Simulation summary

- orthorhombic CaLaIr4AsP3 [Imm2]: DFT (r2SCAN) enthalpy of formation -0.91 eV atom⁻¹